Compound & Space group & Case & Method & Remark & Result \\
\hline
RhAuGa$_3$ & C2/m, #12 & (110) facet, 8.7 Å film & optB88-vdW & - & density of states within about 0.2 eV of the Fermi energy 0.363 states/eV per atom \\
PdCuZnAl & - & thin (110)-oriented layer, about 11 Å thick, with Sn for the outermost Al & DFT-PBEsol & - & density of states within about 0.2 eV of the Fermi energy 0.299 states/eV per atom \\
Zr$_4$C$_2$O & C2/m, #12 & - & r²SCAN+rVV10 & - & density of states within about 0.2 eV of the Fermi energy 0.339 states/eV per atom \\
OsAl & - & (110) film, about 11 Å thick, with Ir for the outermost Os & DFT-PBEsol & - & density of states within about 0.2 eV of the Fermi energy 0.666 states/eV per atom \\
Co2Pt2Ni7 & C2/m & (100) surface, 11.4 Å film & DFT-r2SCAN & - & density of states within about 0.2 eV of the Fermi energy 0.971 states/eV per atom; spin polarisation of the electronic states near the Fermi level -71.58 %; highest spin magnetic moment among all atomic sites 2.169 Bohr magnetons \\
LaPdCuGa & R3m, #160 & - & HSE12s & - & density of states within about 0.2 eV of the Fermi energy 0.581 states/eV per atom; mean carrier speed at the Fermi energy 4.858 10⁵ m/s \\
V$_3$B$_3$C & Cmcm, #63 & (001) facet, 5.9 Å film & DFT-PBEsol & - & density of states within about 0.2 eV of the Fermi energy 0.566 states/eV per atom \\
Ba2MgAu & R3m & - & DFT-r2SCAN & - & density of states within about 0.2 eV of the Fermi energy 0.875 states/eV per atom; mean carrier speed at the Fermi energy 3.613 10⁵ m/s \\
Pd7AlGe2 & I4/mmm & - & DFT (LDA) & - & density of states within about 0.2 eV of the Fermi energy 0.298 states/eV per atom \\
Hf$_2$IrSi$_2$ & Immm, #71 & (100) facet, 5.6 Å film & r²SCAN+SOC & - & density of states within about 0.2 eV of the Fermi energy 0.617 states/eV per atom \\
Ti$_2$TaRu$_6$Al$_3$ & P$\bar{3}$m1, #164 & (10$\bar{1}$0) facet, 7.4 Å film & DFT-HSE06 & - & density of states within about 0.2 eV of the Fermi energy 0.435 states/eV per atom \\
Ti$_4$Fe$_2$As$_3$ & Amm2, #38 & (010) facet, 5.5 Å film & DFT-r2SCAN & doubtful & density of states within about 0.2 eV of the Fermi energy 0.679 states/eV per atom; spin polarisation of the electronic states near the Fermi level -10.47 %; highest spin magnetic moment among all atomic sites 3.033 Bohr magnetons \\
AuAg$_2$S$_2$ & I4/mmm, #139 & - & DFT-HSE06 & - & density of states within about 0.2 eV of the Fermi energy 0.180 states/eV per atom \\
Au$_3$Ge$_2$ & P$\bar{1}$, #2 & (010) facet, 5.3 Å film & DFT-HSE06 & - & density of states within about 0.2 eV of the Fermi energy 0.320 states/eV per atom \\
Mg$_2$LaAs$_2$ & - & thin (10$\bar{1}$1)-oriented layer, about 10 Å thick (on the ordered crystal's own axes) & DFT-PBEsol & - & density of states within about 0.2 eV of the Fermi energy 0.470 states/eV per atom \\
CoPdNi & C2/m & - & DFT-HSE06 & - & density of states within about 0.2 eV of the Fermi energy 0.310 states/eV per atom; spin polarisation of the electronic states near the Fermi level -34.38 %; highest spin magnetic moment among all atomic sites 2.245 Bohr magnetons \\
NbGa & I4$_1$/amd, #141 & - & DFT-PBEsol & - & density of states within about 0.2 eV of the Fermi energy 0.290 states/eV per atom \\
HfNb$_{11}$ & Cmmm, #65 & (010) facet, 7.0 Å film & AM05 & - & density of states within about 0.2 eV of the Fermi energy 1.433 states/eV per atom \\
PtCuZn3 & C2/c & (001) surface, 6.5 Å film & DFT-PBEsol & - & density of states within about 0.2 eV of the Fermi energy 0.340 states/eV per atom \\
SrRu2Ge2 & I4/mmm & - & DFT-PBEsol & - & density of states within about 0.2 eV of the Fermi energy 0.472 states/eV per atom \\
Au$_5$Cu$_4$ & - & thin (001)-oriented layer, about 7 Å thick, with Li for the outermost Au & DFT-HSE06 & doubtful & density of states within about 0.2 eV of the Fermi energy 0.236 states/eV per atom \\
Ta$_5$Nb$_2$ & - & thin (101)-oriented layer, about 10 Å thick ({710} on the underlying cubic axes), with V for the outermost Ta & DFT-PBEsol & - & density of states within about 0.2 eV of the Fermi energy 1.157 states/eV per atom \\
MgPd$_5$Ag$_4$ & P4/mmm, #123 & (101) facet, 12.3 Å film & DFT-HSE06 & - & density of states within about 0.2 eV of the Fermi energy 0.182 states/eV per atom \\
Ta$_3$W$_2$Mo$_2$ & P$\bar{1}$, #2 & (001) facet, 11.9 Å film & r²SCAN+rVV10 & - & density of states within about 0.2 eV of the Fermi energy 0.698 states/eV per atom \\